According to r2SCAN, Nb2RuCo3 (R-3m) (+3% biaxial strain in the (0001) plane) has an ε⊥ (normal to the (0001) plane) of -2.437 %. At the r2SCAN+D3(BJ) level, OsHBr2Cl4 (C2/m) (-1% biaxial strain in the (100) plane) shows a largest local spin magnetic moment μ_spin of 1.997 μ_B, a strain energy per atom of 0.696 meV/atom and an avg. in-plane stress (+ = tension) of -0.346 GPa. At the HSE06 level, Na3AsS4 (I-43m) shows an atomic volume of 22.2 A^3/atom. According to TPSS, Ag3Au3Sn2 (No. 160) (remark: doubtful: it includes the strain energy of another functional's geometry) has an E_form of -0.08 eV atom⁻¹. According to PET-OMat-S (machine-learned potential), Ni2SnSb (P-6m2) has an atomic volume of 17.4 A^3/atom. According to HSE06, Pb3Sn2MgS6 (No. 12) has an atomic volume of 24.7 A^3/atom. At the PBEsol level, Nb6Mg3Ag (No. 38) shows a N(E) within ~0.2 eV of EF of 0.736 states/eV per atom, a Hill shear modulus of 45.29 GPa, a polycrystalline Young's modulus (Hill) of 117.5 GPa, a polycrystalline Poisson's ratio ν (Hill average) of 0.297, a vL (polycrystal) of 4.864 km s⁻¹ and an aggregate shear-wave velocity VS of 2.611 km s⁻¹. At the r2SCAN level, Sc2TiIn (P4/mmm) shows an elastic Debye temperature θD of 334.1 K. At the HSE06 level, BaCa2Pb (Cmcm) shows a frequency of the lowest Γ-point optical mode (negative values denote imaginary frequencies) of 46.74 cm-1. At the PBEsol level, Co3Ni (No. 194) shows an a-axis lattice constant of 4.903 Å, a lattice parameter c of 3.970 Å, a crystal density of 9.463 g/cm3, a nearest-neighbor distance averaged over all atoms of 2.435 Å, a d_min(Ni–first shell) of 2.443 Å and a first-shell Ni bond distance (max.) of 2.452 Å. According to PBEsol+DMFT, Ca2MnO4 (I4/mmm) (on the lattice of Ca2TaO4) has a highest long-lived on-site d-electron moment in the paramagnetic (PM) phase of 3.005 μ_B and a largest unscreened (instantaneous) d-shell local moment of 3.207 μ_B. According to r2SCAN, Fe3Ir2Ni5 (P3m1) (-1.5% uniaxial strain along [0001]) has a N(E) within ~0.2 eV of EF of 1.187 states/eV per atom, a spin polarization near EF of -50.42 % and a largest local spin magnetic moment μ_spin of 2.857 μ_B.